HSE06 ΔSCF on r²SCAN+rVV10 geometries gives a surface O atom (bonded to Si, and to B of the adsorbate; 0.3 Å below the adsorbate-free surface's top heavy atom) beside the adsorbed product of the step O-H* + B(OEt)3 → O-B(OEt)2* + EtOH on α-cristobalite SiO2(101) with 4.9 single silanols per nm² (coverage 0.61 per nm²) (remark: its lab check passed, but had no case like this; the product may have lower forms) a binding energy E_b of the oxygen 1s level with respect to the vacuum level of the surface without adsorbates (calibrated to one measured line) of 538.01 eV and an O 1s binding energy shift relative to the substrate peak of 0.06 eV.

optB86b-vdW on r²SCAN geometries gives the point defect Fe_{Ti} in TiC (Fm-3m) (rich limits set by the pure elements or spontaneous vacancies, ignoring other compounds) (remark: not checked against measurements) a defect formation energy of dissolved Fe, Ti-rich chemical potentials, bulk Fe reference of 2.47 eV and a defect formation energy of dissolved Fe, C-rich chemical potentials, bulk Fe reference of 1.61 eV.

DD-r²SCAN predicts that the (La_{Hf}–Si_{Hf}) defect complex in HfSiO₄ (I4₁/amd) (in its lowest form at each charge) (remark: the pair may not be bound; not checked against measurements) has a defect relaxation volume in charge state -3 at E_F = E_VBM of 29.0 Å³, a ΔV_rel (q = -3, E_F = E_C) of 17.3 Å³, a sensitivity of the defect formation energy to biaxial tensile strain in the (001) plane, charge state -3, electron chemical potential at the VBM of -587 meV/%, a strain derivative of the defect formation energy for uniaxial stress along [100] (tensile strain positive), charge state -3, E_F at the VBM, minimum over defect orientations of -281 meV/% and a maximum strain derivative of the defect formation energy over orientations, uniaxial tension along [100], charge state -3, Fermi level at the VBM of -275 meV/%.

DFT (r2SCAN) predicts that Cu substituting for Mo at the coincidence interface of tetragonal MoSi₂(110) with Ti(0001) (one solute atom per 0.71 nm², matched at 4:9 surface cells, rotated by 0.1°, Ti strained by 2.8% and 2.5%) (remark: this method missed its lab check; an idealized interface, with no sites tried inside the Ti; the conductor would break within itself first) has a Rice-Wang strengthening energy per solute atom (positive = strengthening, negative = embrittling), solute remaining on the Ti surface of 1.25 eV and a segregation-induced change in ideal work of fracture per unit area, solute ending up on the Ti fracture surface of 0.28 J m-2.

RPBE gives Cu diffusion along the Σ13 (31-40)[0001] symmetric tilt grain boundary in hcp Ru (remark: the same calculation in r2SCAN missed its lab check) an activation energy Q for diffusion parallel to [0001], incl. any defect formation of 2.63 eV, an activation energy Q for diffusion parallel to [5-720], incl. any defect formation of 2.75 eV, a change in diffusion activation energy from bulk to boundary (direction of lowest activation energy) of -1.80 eV and a Q_gb − Q_v + E_seg (minimum over directions, E_seg < 0 for segregation) of -2.44 eV.

r²SCAN+rVV10 gives WF₆ over fluorinated c-In₂O₃(111) (bixbyite, 10.1 F per nm²) (coverage 0.56 per nm², intact) (remark: one of several forms of this termination; a bond of the surface opens) a deformation energy of the surface of 0.89 eV, a deformation energy of the adsorbate of 1.78 eV, an adsorbate-surface interaction energy E_int at the adsorbed geometry of -3.77 eV and a ΔE_c,nl on adsorption (nonlocal dispersion term) of -0.36 eV.

LAK on r²SCAN geometries gives an O atom (bonded to 2 Ga and 1 Zn; 2.79 Å from the defect) at an O vacancy holding one H (charge +1; as H on metal; the missing O was bonded to 3 Ga; nearest metals Ga at 1.6 Å, Ga at 1.9 Å, Ga at 3.0 Å, Ga at 3.2 Å and Ga at 3.6 Å) in Ga-Zn-O in the amorphous phase (Ga:Zn at. ratio 5:1) (remark: such values missed their lab check; a learned potential made the glass; includes a lasting rearrangement of the glass) a nuclear quadrupole coupling constant C_Q of ¹⁷O of -5.87 MHz.

DFT-PBEsol gives the band of the symmetric Ge-H stretch of GeH3 bonded to Si (2 modes per cell) at the reacting site after the step Ge2H6(g) → GeH3* + GeH3* (at an adatom and the nearest rest atom (bare Si and bare Si)) on clean silicon (111)-2×2 with adatoms (1.5 nm² cell) (remark: not checked against measurements; the product may have lower forms; rough, from few k-points) a per-cell infrared absorption intensity summed over x and y in the surface plane of 12 km/mol.

RPBE on rescaled r²SCAN geometries gives a free-standing 0.96 nm diameter [100] nanowire of Mo₃Si (Pm-3n) (24 atoms per repeat, as Mo18Si6, 300 K, current along the wire) (remark: not checked against measurements) a ballistic-limit conductance (chemical potential shift Δμ = -0.2 eV) of 6.96 G₀, a ballistic-limit conductance (chemical potential shift Δμ = -0.1 eV) of 7.20 G₀, a ballistic-limit conductance (chemical potential shift Δμ = +0.1 eV) of 6.74 G₀ and a ballistic-limit conductance (chemical potential shift Δμ = +0.2 eV) of 7.75 G₀.

r²SCAN+rVV10 predicts that a free-standing (001) film of 6 cation layers cut from polar orthorhombic (Pca21) Hf0.5Zr0.5O2 (polar axis c, Hf and Zr in alternate planes, 1×2 cell, with 2 × (OH⁻ added on the positive face and H⁺ added on the negative face), doped with 2 Sm for Hf and 1 O vacancy per 53 Å² cell, dopants in the outermost cation layer at the polarization's positive face) (remark: this method missed its lab check; includes a lasting rearrangement of the host; the doped film is only metastable with the dopants in the middle; includes a rearrangement of a face with the dopants in the middle) has an E_seg (vs. film center, < 0 favorable) of -0.495 eV per Sm.

PBE0-D3(BJ)//ωB97X-D3(BJ) predicts that the reactant complex (RC) of the protolysis Ta(CH₃O)Br₄(g) + CH₃OH(g) → Ta(CH₃O)₂Br₃(g) + HBr(g) (singlet) (remark: not checked against measurements) has a relative enthalpy at 298 K (vs. separated reactants) of -86.3 kJ/mol.

r²SCAN on r²SCAN+rVV10 geometries predicts that one H2O molecule in amorphous As₂Se₃ network (remark: not checked against measurements; a learned potential made the glass) has an incorporation energy at the lowest-energy site (relative to the isolated gas species, negative if bound, median of 5 supercells) of -0.39 eV.

r²SCAN+rVV10 gives the band of the bend of OH bonded to Hf and Zr (the higher in wavenumber of 2 such; one mode per cell) at the reacting site after the step O-H* + HfCl4 → O-HfCl3* + HCl on hydroxylated monoclinic ZrO2(-111), with 4.5 bridging OH per nm² (1.3 nm² cell) (remark: such values missed their lab check in r2SCAN+rVV10; the product may have lower forms) a harmonic wavenumber of 769 cm⁻¹.

PBE0-D3(BJ) on r²SCAN+rVV10 geometries predicts that the reaction Si-O + NH3 → Si-NH2 + H-O of one molecule with one Si-O bond in amorphous La₂Si₂O₇ network (at one 1.63 Å bond picked for a low transition state, with the attacked Si bonded to 4 O, and the leaving O to 1 Si and 2 La at angles of 100° and 130° to the bond) (remark: barely checked against measurements; a learned potential made the glass; other bonds change too; probably about 0.2 eV too low, to judge by coupled cluster on molecules; the search is unsure in glasses with a metal; the highest of 3 saddles; includes the molecule's move from another atom, where it may react more easily) has an activation barrier ΔE‡ referenced to the molecule's most stable precursor state at the bond of 0.94 eV.

optB88-vdW//rev-vdW-DF2 predicts that the reaction Co(tmeda)Cl2* → Co(tmeda)Cl* + Cl* on Si-terminated CoSi2(111) precovered with 5.4 CH3 per nm² (1.49 nm² cell, tmeda: tetramethylethylenediamine) (remark: the same calculation in rev-vdW-DF2 missed its lab check on clean surfaces' barriers; the surface itself rearranges; the barrier may be too low, as DFT didn't follow the whole path) has an energy barrier for the surface reaction from the adsorbed initial state of 0.05 eV.

DFT-PBEsol predicts that the band of the Mo-O stretch of O bonded to Mo (one mode per cell) at the reacting site after the step MoO2Cl2 → MoO2Cl* + Cl* on Ge(100)-p(2×2) (clean, buckled dimers) (1.3 nm² cell) (remark: not checked against measurements; the product may have lower forms; rough, from few k-points) has a per-cell infrared absorption intensity summed over x and y in the surface plane of 370 km/mol.

r²SCAN ΔSCF on HSE06 geometries gives an O atom (bonded to 2 Al at 1.72 to 1.73 Å and 1 In at 2.24 Å; 2.9 Å from the defect's centre; 0.6 Å into the amorphous In3GaZn2O8 from the interface) at an O vacancy (charge 0; 1.2 Å into the amorphous Al2O3 from the interface) in a stack of amorphous Al₂O₃ on an amorphous In₃GaZn₂O₈ substrate (remark: atoms' shifts narrowly missed their lab check; one small model of the interface) an O 1s binding energy shift relative to the average inside the defect-free amorphous In₃GaZn₂O₈ of 0.07 eV.

DD-r²SCAN predicts that the (Ga_{Si}–O_{C}) defect complex in 4H-SiC (P6₃mc) (in its lowest form at each charge) (remark: its two charges lie on unlike sites or axes; not checked against measurements) has a (1+/0) thermodynamic transition level above the valence band edge of 2.83 eV, a shift per unit pressure of the (+1/0) defect level measured from the valence band edge, E_T − E_V of 19 meV/GPa and a d(E_C − E_T)/dp, +1/0 level of -16 meV/GPa.

r²SCAN+rVV10 on r²SCAN geometries predicts that an Y atom inserted into amorphous SiOCN containing 11% H (Fermi level at mid-gap) (remark: not checked against measurements; the glass is a bond-switching model) has a thermodynamically stable charge state of 1 e.

r²SCAN+rVV10 predicts that magnesium-doped Hf₀.₅Zr₀.₅O₂ in the polar Pca2_1 phase, Mg on 6.25% of cation sites with compensating V_O on 3.12% of O sites (clamped to the polar phase's (111) plane at -2% biaxial strain, in its own lowest orientation, one quasi-random Hf15Zr15Mg2O62 cell) has an average Bader charge per Mg atom of 1.77 e, an average Bader charge per Hf atom of 2.72 e, an average Bader charge per Zr atom of 2.68 e and an average Bader charge per O atom of -1.36 e.

PBEsol on r²SCAN+rVV10 geometries predicts that a tetragonal P4mm BaTiO₃(001) ferroelectric capacitor with Al(001) electrodes under short-circuit boundary conditions (17 cation planes thick, ending in BaO, fcc Al strained to fit the film, started as one domain, polarity named as it started) (remark: the same calculation in HSE06 missed its lab check; the film split into two opposed domains, so its polarization and field are only means; an electrode reconstructed; sensitive to spin; carriers spilled into the film in r2SCAN+rVV10, so barriers and fields reflect a pinned band edge, not the interface; rough, as the potential in the film isn't linear) has an electron barrier height for polarization directed away from the interface of -0.41 eV, a Φ_n (P pointing toward the interface) of -0.42 eV, an E_F − E_V at the interface that the polarisation points away from of 2.18 eV and a hole Schottky barrier height with polarization pointing toward the interface of 2.20 eV.

DFT (r2SCAN) gives a Ga atom (bonded to 5 O; 3.12 Å from the defect) at interstitial H (charge +1; as a hydroxyl; nearest metals Ga at 2.5 Å, In at 2.7 Å, In at 3.0 Å, Zn at 3.0 Å and Ga at 3.1 Å) in amorphous In-Ga-Zn oxide (In:Ga:Zn = 1:2:1) (remark: such values missed their lab check; a learned potential made the glass) a ⁷¹Ga quadrupolar coupling constant C_Q of -10.8 MHz and an asymmetry parameter of the nuclear quadrupole interaction of 0.79.

hybrid DFT (HSE06) gives the point defect Cd_{Ga} in wurtzite GaN (charge 0, spin 1/2, about Cs symmetry, nucleus: Cd with 4 N at 2.14 to 2.26 Å, part of the defect, 2.26 Å from the atom with the most spin) (remark: the isotropic part lacks core polarization) a smallest-magnitude principal value of the ¹¹¹Cd hyperfine tensor of 326 MHz, a second-largest-magnitude principal value of the ¹¹¹Cd hyperfine tensor of 468 MHz and a largest-magnitude eigenvalue of the ¹¹¹Cd hyperfine tensor A of 469 MHz.

DFT (r2SCAN) predicts that an O atom (bonded to 1 In and 2 Zn; 2.69 Å from the defect) at interstitial H (charge -1; as H on metal; nearest metals In at 1.8 Å, In at 2.0 Å, Zn at 2.4 Å, Zn at 2.7 Å and In at 3.2 Å) in amorphous In-Ga-Zn-O (In:Ga:Zn = 2:1:2) (remark: such values missed their lab check; a learned potential made the glass; usually not the lowest form at this charge) has a nuclear quadrupole coupling constant C_Q of ¹⁷O of -3.30 MHz and an asymmetry parameter of the nuclear quadrupole interaction of 0.67.

r²SCAN with HSE06 band edges gives the point defect Liᵢ in ScAl₇N₈ (Cm) (an ordered alloy) (remark: a lower state may be missing; a further charge may be stable) a maximum stable charge state of 1 e and a lowest value of q among the stable charge states of 0.00 e.

hybrid DFT (HSE06) predicts that a single N-for-O substitution in an amorphous oxide with cation composition In:Ga:Zn = 5:1:3 (mean over sites) (remark: a learned potential made the glass; not checked against measurements, and a related check on crystals missed; a single hole may be bound too weakly) has an effective electron correlation energy (U) of -0.03 eV.

PBE0-D3(BJ)//ωB97X-D3(BJ) gives the gas-phase protolysis Cu(hfac)(vtms) + CH3OH → Cu(CH3O)(vtms) + Hhfac (Hhfac: hexafluoroacetylacetone (enol), hfac: hexafluoroacetylacetonate, vtms: vinyltrimethylsilane, SiC5H12) (remark: the same calculation in ωB97M-V missed its lab check on transition metals' reaction enthalpies) an enthalpy of reaction at 298 K of 136.7 kJ/mol.

optB88-vdW//rev-vdW-DF2 gives the reaction SiH3Cl* → SiH3* + Cl* on Si-terminated tetragonal MoSi2(112) precovered with 4.0 N(CH3)2 per nm² (1.24 nm² cell) (remark: not checked against measurements; an adsorbed state may be short-lived) a ΔE_rxn (species adsorbed separately) of -0.58 eV.

harmonic transition-state theory on r²SCAN+rVV10//rev-vdW-DF2 predicts that RhF* → Rh* + F* on Zn-precovered Rh(111) (11.9 Zn/nm²) (1.01 nm² cell) (remark: the same calculation in rev-vdW-DF2 missed its lab check on clean surfaces' barriers; the surface itself rearranges; the layer rearranges into a higher form than its reference, and a lower one may exist; the slab's lower magnetic state isn't used) has a log10 of the reverse reaction rate per site in s⁻¹ at unit coverages and 300 °C of 12.1.

transition-state theory with Eckart tunneling on PBE0-D3(BJ)//ωB97X-D3(BJ) predicts that the bimolecular gas-phase O-transfer step from Co(CH₂CHCH₂)(CO)₂ + N₂O to CoO(CH₂CHCH₂)(CO)₂ + N₂ (remark: the same calculation in ωB97M-V missed its lab check on rates; needs a change of spin, so may be far slower; another path, which needs no crossing of spins, may set the rate; a far lower saddle may exist) has a log10 of the high-pressure rate constant k_∞ (cm³ molecule⁻¹ s⁻¹) on the triplet potential energy surface at T = 100 °C of -30.1, a log10 of the high-pressure rate constant k_∞ (cm³ molecule⁻¹ s⁻¹) on the triplet potential energy surface at T = 200 °C of -26.4, a log10 of the high-pressure rate constant k_∞ (cm³ molecule⁻¹ s⁻¹) on the triplet potential energy surface at T = 300 °C of -23.9 and a log10 of the high-pressure rate constant k_∞ (cm³ molecule⁻¹ s⁻¹) on the triplet potential energy surface at T = 400 °C of -22.1.

hybrid DFT (HSE06) gives an O vacancy near the interface of amorphous Al2O3 on ZnO(11-20) (3.9 Å into the ZnO from interface 2, at a site bonded to 4 Zn, Fermi level at the VBM of ZnO, against O2 molecules) (remark: one site in one model; not checked against measurements) a formation energy of the +2 charge state of 0.60 eV, a formation energy of the +1 charge state of 2.54 eV and a formation energy of the 0 charge state of 3.96 eV.

r²SCAN+rVV10 gives Mn5 cluster adsorbed on clean NiAl(110) (unreacted with the surface) (remark: this method missed its lab check; the heaped form may be barely stable, or a saddle) an energy change on going from the flat-lying to the heaped or upright form of 1.02 eV.